First-principles data

Calculations on the (11-20) surface of PtNi3 (space group R-3m) (3.9 Å film) with HSE06 yield a work function of 4.53 eV.